First-principles data

Calculations on rock-salt barium selenide (under uniaxial strain of -1.5% in the [110] direction, other dimensions fixed) with PBEsol+SOC (remark: doubtful) yield an electron effective mass m* of 0.37 m_e.
Calculations on cubic Al2 Hg1 S4 [Fd-3m] with r2SCAN yield an electron effective mass m* of 0.16 m_e.